Computed values

Q: What does DFT-PBE give for the (11-20) face of ZrWN2 [P-6m2] (3.7 Å film)?
A: The mean distance to the nearest neighbour is 2.046 Å, the distance between the film's outermost nuclei is 2.418 Å and the shortest distance between two atoms is 2.039 Å.

Q: What does DFT (LDA) give for the (11-20) face of NiPt [R-3m] (6.7 Å film)?
A: The mean distance to the nearest neighbour is 2.483 Å, the distance between the film's outermost nuclei is 5.195 Å and the shortest distance between two atoms is 2.409 Å.

Task: estimate the DFT-PBEsol result for the (110) face of ordered Sn0.5Si0.5O2 [C2221] (15.3 Å film).
Answer: mean distance to the nearest neighbour 1.692 Å, distance between the film's outermost nuclei 13.26 Å and shortest distance between two atoms 1.604 Å

Task: estimate the DFT-PBEsol result for the (010) face of Ta2WMo2 [Fmmm] (9.1 Å film).
Answer: mean distance to the nearest neighbour 2.703 Å, distance between the film's outermost nuclei 6.909 Å and shortest distance between two atoms 2.670 Å

Task: estimate the DFT-PBEsol result for the (10-10) face of Ta2WN3 [P-62m] (4.5 Å film).
Answer: mean distance to the nearest neighbour 1.986 Å, distance between the film's outermost nuclei 3.322 Å and shortest distance between two atoms 1.963 Å

Task: estimate the DFT-PBEsol result for the (10-10) face of PtTe2 [P-3m1] (10.5 Å film).
Answer: mean distance to the nearest neighbour 2.640 Å, distance between the film's outermost nuclei 9.032 Å and shortest distance between two atoms 2.633 Å

Q: What does PBE+D3(BJ) give for a sheet of ordered Cd0.5Mg0.5Cl2 [C2/m] (3 layers)?
A: The mean distance to the nearest neighbour is 2.543 Å, the height between the outermost atoms is 14.61 Å and the mean spacing of the layers is 5.871 Å.

Q: What does DFT-PBEsol give for the (110) face of Li2AgGe [Fm-3m] (6.6 Å film)?
A: The mean distance to the nearest neighbour is 2.602 Å, the distance between the film's outermost nuclei is 4.769 Å and the shortest distance between two atoms is 2.521 Å.

Task: estimate the DFT-PBEsol result for the (11-20) face of delafossite PtCoO2 (7.0 Å film).
Answer: mean distance to the nearest neighbour 1.885 Å, distance between the film's outermost nuclei 5.589 Å and shortest distance between two atoms 1.838 Å

Task: estimate the PBE+D3(BJ) result for a sheet of GeScSbSe4 [R3m] (2 layers).
Answer: mean distance to the nearest neighbour 2.673 Å, height between the outermost atoms 22.69 Å and mean spacing of the layers 12.79 Å

Q: What does DFT-PBEsol give for the (110) surface of Hg2SeTe [Pmc21] (7.8 Å film)?
A: The mean distance to the nearest neighbour is 2.644 Å, the distance between the film's outermost nuclei is 5.823 Å and the shortest distance between two atoms is 2.546 Å.

Q: What does DFT-PBE give for the (11-20) face of WC-type ZrS [P-6m2] (3.5 Å film)?
A: The mean distance to the nearest neighbour is 2.601 Å, the distance between the film's outermost nuclei is 2.489 Å and the shortest distance between two atoms is 2.601 Å.

Task: estimate the DFT-PBEsol result for the (101) face of NaGaTe2 [I4/mcm] (13.0 Å film).
Answer: mean distance to the nearest neighbour 2.761 Å, distance between the film's outermost nuclei 11.63 Å and shortest distance between two atoms 2.469 Å

Task: estimate the DFT-PBE result for the (11-20) surface of rhombohedral Bi [R-3m] (11.4 Å film).
Answer: mean distance to the nearest neighbour 3.011 Å, distance between the film's outermost nuclei 8.819 Å and shortest distance between two atoms 2.924 Å

Q: What does DFT-PBE give for the (001) face of HfP [Fm-3m] (10.5 Å film)?
A: The mean distance to the nearest neighbour is 2.522 Å, the distance between the film's outermost nuclei is 8.156 Å and the shortest distance between two atoms is 2.443 Å.

Q: What does DFT-PBEsol give for a (001) film of MgCuAl2 (about 7 Å thick, with Zn for the outermost Al)?
A: The mean distance to the nearest neighbour is 2.500 Å, the height between the outermost atoms is 5.780 Å and the distance from a replaced site to the nearest atom of the rest of the film is 2.427 Å.

Task: estimate the DFT (LDA) result for the (010) surface of TiO2-II [Pbcn] (10.9 Å film).
Answer: mean distance to the nearest neighbour 1.836 Å, distance between the film's outermost nuclei 9.690 Å and shortest distance between two atoms 1.790 Å

Task: estimate the DFT-PBEsol result for the (100) face of tetragonal rutile VO2 (4.5 Å film).
Answer: mean distance to the nearest neighbour 1.788 Å, distance between the film's outermost nuclei 4.140 Å and shortest distance between two atoms 1.786 Å

Q: What does DFT-PBEsol give for the (110) surface of MgLiSn [F-43m] (6.7 Å film)?
A: The mean distance to the nearest neighbour is 2.713 Å, the distance between the film's outermost nuclei is 6.205 Å and the shortest distance between two atoms is 2.589 Å.

Q: What does DFT-PBE give for the (100) face of ordered InP0.5As0.5 [Pmn21] (6.4 Å film)?
A: The mean distance to the nearest neighbour is 2.587 Å, the distance between the film's outermost nuclei is 4.886 Å and the shortest distance between two atoms is 2.544 Å.

Task: estimate the DFT-PBE result for the (11-20) surface of CuInSSe [R3m] (8.0 Å film).
Answer: mean distance to the nearest neighbour 2.373 Å, distance between the film's outermost nuclei 6.462 Å and shortest distance between two atoms 2.223 Å

Task: estimate the DFT-PBE result for the (11-20) surface of CsRbClI [R3m] (10.2 Å film).
Answer: mean distance to the nearest neighbour 3.378 Å, distance between the film's outermost nuclei 8.145 Å and shortest distance between two atoms 3.231 Å

Task: estimate the DFT-PBEsol result for the (001) face of Co2Cu3 [Immm] (6.3 Å film).
Answer: mean distance to the nearest neighbour 2.426 Å, distance between the film's outermost nuclei 4.917 Å and shortest distance between two atoms 2.417 Å

Task: estimate the DFT-PBE result for the (100) face of YTeF [P4/nmm] (8.1 Å film).
Answer: mean distance to the nearest neighbour 2.554 Å, distance between the film's outermost nuclei 7.806 Å and shortest distance between two atoms 2.210 Å

Task: estimate the DFT-PBEsol result for the (100) surface of CoMoGe2 [P21] (14.5 Å film).
Answer: mean distance to the nearest neighbour 2.421 Å, distance between the film's outermost nuclei 13.78 Å and shortest distance between two atoms 2.281 Å

Task: estimate the DFT-PBEsol result for a (11-20) film of BeZrB (about 8 Å thick (on the ordered crystal's own axes), with Mg for the outermost Be).
Answer: mean distance to the nearest neighbour 2.107 Å, height between the outermost atoms 8.850 Å and distance from a replaced site to the nearest atom of the rest of the film 2.254 Å

Q: What does DFT-PBE give for the (001) surface of MnP-type NiSi [Pnma] (8.4 Å film)?
A: The mean distance to the nearest neighbour is 2.283 Å, the distance between the film's outermost nuclei is 7.141 Å and the shortest distance between two atoms is 2.259 Å.

Task: estimate the DFT-PBEsol result for the (001) surface of B20 MnSi [P213] (8.9 Å film).
Answer: mean distance to the nearest neighbour 2.309 Å, distance between the film's outermost nuclei 7.531 Å and shortest distance between two atoms 2.271 Å

Q: What does DFT-PBEsol give for the (010) face of ordered NiP0.5As0.5 [C2/m] (8.7 Å film)?
A: The mean distance to the nearest neighbour is 2.223 Å, the distance between the film's outermost nuclei is 7.217 Å and the shortest distance between two atoms is 2.124 Å.

Q: What does DFT-PBEsol give for the (110) face of Li4CaN2 [I41/amd] (4.0 Å film)?
A: The mean distance to the nearest neighbour is 1.925 Å, the distance between the film's outermost nuclei is 5.138 Å and the shortest distance between two atoms is 1.776 Å.

Task: estimate the DFT-PBE result for the (010) face of ordered Mg0.25Zn0.75O [Amm2] (4.0 Å film).
Answer: mean distance to the nearest neighbour 1.928 Å, distance between the film's outermost nuclei 2.761 Å and shortest distance between two atoms 1.882 Å

Task: estimate the DFT-r2SCAN result for the (110) surface of TiTaSi4 [F222] (6.2 Å film).
Answer: mean distance to the nearest neighbour 2.438 Å, distance between the film's outermost nuclei 5.636 Å and shortest distance between two atoms 2.367 Å